| compound | symmetry | case | theory | remark | result |
|---|---|---|---|---|---|
| hexagonal YRu₃Si₂ | P6/mmm | (112̄0) in-plane biaxial strain of -1% | LDA | - | electronic density of states near the Fermi level (within about 0.2 eV) 0.883 states/eV per atom; strain energy 3.057 meV atom⁻¹; mean in-plane stress (negative in compression) -3.493 GPa |
| Mo₂S₃Se | - | freestanding sheet, uniaxial Δa/a_0 = -1.5%, with a the shortest lattice vector | PBEsol | - | hole effective mass m_h* harmonically averaged over directions 0.629 m₀; strain energy 2.922 meV atom⁻¹; uniaxial stress as force per unit width (positive for tension) -2.054 N/m |
| hexagonal Cr₃C₂N | P6̄2m | - | SCAN | doubtful | computed bandgap energy 0.0 eV |
| Ge3Si | P-3m1 | - | GFN1-xTB (tight binding) | - | lowest zone-center optical phonon frequency (negative if imaginary) 42.84 1/cm |
| AuSi2N3 | Cmc21 | +1.2% biaxial strain in the (100) plane | PET-OMat-S+D3(BJ) (machine-learned potential) | - | V/N 11 Å³ per atom |
| LaNdH6 | R-3m | - | PBE | - | maximum local spin moment 2.935 μ_B |
| tetragonal titanium orthosilicate | I4₁md | P = 4.5 GPa | PBE | - | V/N 9 Å³ per atom |
| orthorhombic TiNbSi₂ | Pmmm | - | PBE | - | V/N 15 Å³ per atom |